rVV10 predicts that a neutral Bi vacancy (V<sub>Bi</sub>) (site 1 of 4) in Bi<sub>4</sub>Sb<sub>2</sub>Se<sub>3</sub>Te<sub>6</sub> [P3m1, no. 156] (45-atom simulation cell, with respect to the elemental phases) has an E<sub>f</sub> of 2.65 eV. r²SCAN gives a neutral Sn vacancy (V<sub>Sn</sub>) (11-fold site) in Mg<sub>2</sub>Pd<sub>3</sub>Sn<sub>2</sub> [R3m, no. 160] (28-atom supercell) a near-Fermi-level density of states (DOS, window half-width ≈ 0.4 eV) of 0.313 states/eV per atom.